DFT results

Within r²SCAN+rVV10, cubic Sr₃SnO (110) covered by cubic Mo₃Ge (110), fit 2 is found to have a work of separation of 2.10 J/m², a shortest distance across of 2.06 Å and a contact potential of 2.06 eV.
tetragonal zinc tin phosphide (101) covered by hexagonal tungsten diselenide (0001) was studied in r²SCAN+rVV10, where its work of separation equals 0.225 J/m², its shortest distance across equals 3.07 Å and its interface dipole equals -0.176 eV.